r2SCAN run on monoclinic ordered CuTe₀.₅S₁.₅ (Cc, monoclinic) finished: formation energy = -0.14 eV per atom
r2SCAN run on orthorhombic AlHTe (Immm, orthorhombic) finished: formation energy = -0.20 eV per atom
r²SCAN+rVV10 run on monoclinic Te₆Tl₃Tm (Cm, monoclinic) finished: formation energy = -0.54 eV per atom
r2SCAN run on orthorhombic EuHfO₃ (Pnma, orthorhombic) finished: formation energy = -3.62 eV per atom